Computed values

r2SCAN predicts that an additional S atom in a-Ta₂N (in one cell, at the highest saddle of the easiest endless path, with nearby atoms Ta 2.23, Ta 2.26, Ta 2.30, Ta 2.53, Ta 2.68 Å away) (remark: a learned potential made the glass) has a Bader charge of S of -1.41 e, a rough partial volume of S of 19.7 Å³ and a largest displacement of a host atom (one of Ta) of 0.60 Å.
r2SCAN gives interstitial S in RhAl in Pm-3m (most stable site, S next to 2 Al and 4 Rh) a Bader charge of S of -1.28 e and a Bader volume of S of 15.0 Å³.